* hydrogen interstitial near the heterointerface of an amorphous Al₂O₃ film on amorphous SiO₂, depth of 2.6 Å in amorphous Al₂O₃ from interface 1, 1 O neighbor(s) in charge state +1, 2 Al neighbor(s) in charge state -1, E_F = E_VBM of a-Al₂O₃, referenced to molecular H₂: HISS (remark: one site in one model; includes a wider rearrangement of the stack; the H stays a proton, with its electrons on the stack's own atoms; not checked against measurements) formation energy (q = 0) 1.81 eV
* m-ZrO₂, hafnium–yttrium defect pair (Hf_{Zr}–Y_{Zr}), charge +1, spin 1, about C1 symmetry, nucleus: Hf with 7 O at 2.04 to 2.26 Å, part of the defect, 3.83 Å from the atom with the most spin: PBEsol on HSE06 geometries (remark: the isotropic part lacks core polarization) Hf-177 isotropic HFCC -0.25 MHz, dipolar ¹⁷⁷Hf hyperfine coupling constant T (A∥ = a_iso + 2T) 0.03 MHz
* reaction cyclo[CH(Si)CHCHCHCH]* → (Cp)* + Si* on Co/Si-terminated CoSi2(110): rev-vdW-DF2 TS Si···C distance (bond cleavage) 2.54 Å, magnitude of the TS imaginary frequency with the slab atoms held fixed 131 cm⁻¹, net adsorbate charge at the transition state from Bader analysis -0.33 e, ZPE(TS) − ZPE(reactant state) -0.06 eV
* O₃ on the clean zb-ZnS(110) surface, coverage 0.82 per nm², reacted: split into 3 × O (on S and Zn), 2 O-O bonds opened: RPBE-D3//r2SCAN+rVV10 (remark: the same calculation in r2SCAN+rVV10 missed its lab check; other products may be lower) energy change on reactive adsorption of the gas-phase molecule (negative if exothermic) -5.64 eV
* w-AlN, beryllium–carbon defect pair (Be_{Al}–C_{N}), charge -1, spin 1/2, about C3v symmetry, nucleus: Al with 4 N at 1.88 to 1.90 Å, 4.32 Å from the atom with the most spin, mean of 6 alike: r2SCAN on HSE06 geometries ²⁷Al C_Q 2.15 MHz, spin density integrated over the atom's Voronoi cell 0.002 electrons
* gas-phase dissociative electron attachment e⁻ + MnEt(CO)4 → Mn(CO)4⁻ + C2H5: ωB97M-V//ωB97X-D3(BJ) (remark: not checked against measurements; far from the other functionals) thermochemical reaction threshold ΔE(0 K) 0.72 eV
* dissociation of adsorbed H₂ into 2 adsorbed H atoms on Mo(321) at a Br precoverage of 7.2 nm⁻², A = 1.11 nm²: r2SCAN+rVV10//rev-vdW-DF2 (remark: not checked against measurements) energy of reaction with all species adsorbed separately -1.38 eV
* interstitial H near the Si₄O₅N₂/Si(001) interface, 0.0 Å from interface 1 in a-Si₄O₅N₂, bonded to 1 Si for q = +1 and to 1 Si for q = -1: HSE06 (remark: one site in one model) total spin magnetisation in charge state -1 0.00 Bohr magnetons, d(H–Si), shortest bond of the H atom, q = -1 1.471 Å, atomic charge of H in the intrinsic atomic orbital basis, charge state -1 -0.10 e
* the reaction Cu(dmap)2* → Cu(dmap)* + dmap* on Al-terminated θ-CuAl2(001) precovered with 10.9 O per nm², 1.83 nm² cell, dmap: 1-dimethylamino-2-propoxide: rev-vdW-DF2 (remark: this method missed its lab check on clean surfaces' barriers; the surface itself rearranges; the layer rearranges into a higher form than its reference, and a lower one may exist; an adsorbed state may be short-lived; it may split as it lands; the layer has a lower arrangement that the search missed) forward barrier E_a,fwd, referenced to the adsorbed reactant 0.29 eV
* initially bare Ag(100), after adsorbing 18.1 F per nm², reaction 1/2 F2(g) → F(surface), 1.33 nm² cell: r2SCAN+rVV10 (remark: this method missed its lab check; a rebuilt layer, which a real surface needn't reach) coverage-averaged reaction energy, 0 → this coverage -2.66 eV, mean reaction energy between 12.0 nm⁻² and this coverage -2.55 eV
* solid Fe2(C3H6Se2)(CO)6 (C3H6Se2 has SMILES [Se-]CCC[Se-]), molecular crystal, space group P21, 2 formula units per primitive cell, an ordered model of a disordered crystal: PBE0-D4//rev-vdW-DF2 (remark: the same calculation in rev-vdW-DF2 missed its lab check on differences between like compounds) ΔE_sub (static, no vibrations) 102.4 kJ/mol, enthalpy of sublimation at 298 K 97.7 kJ/mol, van der Waals (D4) contribution to the static-lattice sublimation energy 112.2 kJ/mol
* rock-salt MgO, boron–gallium defect pair (B_{Mg}–Ga_{Mg}), ground-state structure at each charge state q: HSE06 (remark: not checked against measurements) algebraically smallest eigenvalue of P_ij, the elastic dipole tensor, in the 0 charge state (positive if the crystal expands) 3.5 eV, P_2 (q = 0), elastic dipole tensor eigenvalue with P_1 ≤ P_2 ≤ P_3 (positive for expansion) 18.1 eV, highest principal component of the elastic dipole tensor, P_max (charge state 0, positive for expansion of the host) 22.4 eV